First-principles data

## Cr on W's site in free-standing monolayer WSSe (Janus 2H)
DFT-HSE06 results
remark: such sites, shapes and spins missed their lab check
distance from the Cr atom to its nearest neighbour, S (charge +1): 2.33 Å
Bader charge of the Cr atom (charge +1): 1.15 e
distance from the Cr atom to its nearest neighbour, S (charge 0): 2.35 Å
Bader charge of the Cr atom (charge 0): 1.15 e
distance from the Cr atom to its nearest neighbour, S (charge -1): 2.32 Å
Bader charge of the Cr atom (charge -1): 1.18 e